Simulation summary

Al₂GaInN₃P (No. 8) by PET-OMat-S (machine-learned potential) -> volume 14 Å³/atom